Simulation summary

Compound & Symmetry & Functional & ΔHf [eV atom⁻¹] \\
\hline
andalusite-type Al2GeO5 & - & r2SCAN+rVV10 & -2.78 \\
RbNbO3 & P63mc & r2SCAN meta-GGA & -2.65 \\
tetragonal Sr2ReO4 & P4/n, tetragonal & HSE06 hybrid DFT & -2.36 \\
orthorhombic Pd5C3Bi & Amm2, orthorhombic & r2SCAN meta-GGA & 0.71 \\
monoclinic ZnAl2GeSe6 & P2, monoclinic & r2SCAN+rVV10 & -0.76 \\
tetragonal ScSbO & P4/nmm, tetragonal & r2SCAN+rVV10 & -2.27 \\
triclinic AgGeF3 & P1, triclinic & r2SCAN meta-GGA & -1.91 \\
rhombohedral ThHf2Fe9 & R-3m, rhombohedral & r2SCAN meta-GGA & -0.13 \\
trigonal YIn3O6 & P31m, trigonal & r2SCAN meta-GGA & -2.30 \\
monoclinic MgReN3 & C2/c, monoclinic & r2SCAN meta-GGA & -0.23 \\
orthorhombic Sc3MgSi & Cmcm, orthorhombic & r2SCAN meta-GGA & -0.29 \\
monoclinic Mo4RhB4 & C2/m, monoclinic & r2SCAN meta-GGA & -0.46 \\